With r²SCAN+U, we obtain for AlCo2Cu3O6 in C2/m a G-modulus of 78 GPa and a Young's modulus of elasticity of 206 GPa.
Calculations on Ni3MgO7 in R-3 (temperature: 300) with Boltzmann equation in r²SCAN+U yield an orientation-averaged phonon thermal conductivity at T = 300 K from r²SCAN+U Boltzmann transport calculations of 33.66 W m-1 K-1, a r2SCAN+U BTE phonon thermal conductivity κph in the direction of poorest heat conduction at 300 K of 6.16 W m-1 K-1, a ratio of κph along the most conductive direction to that along the least conductive (300 K, Boltzmann equation, r²SCAN+U) of 7.70, a mean phonon Γ/ω (r2SCAN+U, 300 K) of 0.6 % and a proportion of κ_lat carried by intermode tunnelling at 300 K calculated with r2SCAN+U of 1 %.
Calculations on V2BrClF4 in P2/m with r²SCAN+U+rVV10 yield a largest atom-resolved magnetic moment of 1.53 Bohr magnetons, a μ_0M_s of 0.00 T and an energy change from FM to the most stable non-FM ordering of -11 meV per magnetic atom.
Calculations on Zr4MoN2 in I4/mmm with r2SCAN meta-GGA yield a volume of 15.7 Å^3/atom.
Calculations on ReNbTa (001) in I4mm with DFT (PBEsol) yield a specific surface energy of 3.42 J/m2.
Calculations on MgAg2GeTe4 in I-4 with HSE06+D3 yield a volume of 30.3 Å^3/atom.
With r2SCAN meta-GGA, we obtain for GaZn2Ta in P4/mmm a middle principal plasma frequency normalised by the highest of 1, a solar absorptance αs (flat surface) of 49 %, a T_vis (daylight, 10 nm thick film) of 25 %, a plasmonic quality factor −ε1/ε2 at 633 nm of 0.00, a R at 633 nm of 43 % and a reflectivity difference ΔR between polarisations at λ = 633 nm of 5 points.
Calculations on ZnGa5O8 in F-43m with r2SCAN meta-GGA yield a bulk modulus B0 of 189 GPa.
Calculations on AlGeO2N in Cc (temperature: 300, bands: hse06, carriers: electrons, doping: 19) with phonons at Γ and the response to a field (r²SCAN) yield an εs (AMSET input) of 15.3 and an effective polar optical phonon energy of 74 meV.
Calculations on TlRb3O3 in C2/m with r2SCAN meta-GGA yield a magnetization M of 0.00 μB/atom.
Calculations on ZnAlAsS in R3m with HSE06 hybrid DFT yield a computed minimum vertical gap between the valence and conduction bands of 2.27 eV and a computed band-gap energy (incl. SOC) of 2.17 eV.
Measurements on PtI2 (phase not stated) find a formation enthalpy of -17 kJ/mol (298.15 K). With r2SCAN meta-GGA, we obtain for PtI2 in I4/mmm a ΔEf of -0.18 eV atom⁻¹.
With r2SCAN meta-GGA, we obtain for LuPtSn in P-62m a ΔEf of -1.13 eV atom⁻¹.
With Boltzmann equation in r²SCAN+U, we obtain for NiZnO2 in P4/mmm (temperature: 300, grain: 20) (remark: without scattering by spins) an orientation-averaged phonon thermal conductivity at T = 300 K from r²SCAN+U Boltzmann transport calculations of 19.80 W m-1 K-1, a r2SCAN+U BTE phonon thermal conductivity κph in the direction of poorest heat conduction at 300 K of 18.64 W m-1 K-1, a ratio of κph along the most conductive direction to that along the least conductive (300 K, Boltzmann equation, r²SCAN+U) of 1.09 and a mean phonon thermal conductivity κph at 300 K and 20 nm grain size calculated using r2SCAN with a Hubbard U correction of 5.9 W m-1 K-1.
With r²SCAN+U, we obtain for MnCdO3 in Pnma (remark: the magnetic order is undecided) a largest atom-resolved magnetic moment of 2.71 Bohr magnetons, a μ_0M_s of 0.68 T and an energy change from FM to the most stable non-FM ordering of 1 meV per magnetic atom.
Calculations on Mg3SbAs in P3m1 (temperature: 300) with derived from AMSET without the carriers' screening of phonons (r²SCAN's bands fitted to HSE06's, with spin-orbit coupling), and from the phonons' Boltzmann equation (r²SCAN+rVV10) yield a peak n-type ZT at 600 K with the lattice thermal conductivity scaled from 300 K of 1.30.